Within r²SCAN, an O atom (bonded to 2 In and 1 Zn at 1.94 to 2.11 Å) in amorphous InGaZnO4 of low density (4.75 g/cm³) (defect-free, quenched sample 6) (remark: such values missed their lab check; a learned potential made the glass) is found to have a ¹⁷O quadrupolar coupling constant C_Q of 5.61 MHz and a quadrupolar asymmetry of 0.49.
Within LAK on r2SCAN geometries, an O atom (bonded to 1 In and 2 Zn; 3.61 Å from the defect) at interstitial H (charge -1; as a hydroxyl; nearest metals In at 2.5 Å, Zn at 2.5 Å, In at 2.9 Å, Zn at 3.0 Å and In at 3.2 Å) in amorphous 2:2:1 indium-gallium-zinc oxide (remark: such values missed their lab check; a learned potential made the glass; metals trap two of the electrons, and in HSE06 such forms are almost never as stable as charge +1; includes a lasting rearrangement of the glass) is found to have a ¹⁷O quadrupolar coupling constant C_Q of 3.37 MHz.